{"compound": "Ag1 Cu1 In2", "space_group": "P-6m2", "method": "r2SCAN", "near-Fermi-level density of states (DOS, window half-width ≈ 0.2 eV) [states/eV per atom]": 0.325, "average electron speed at the Fermi level [10⁵ m/s]": 10.36}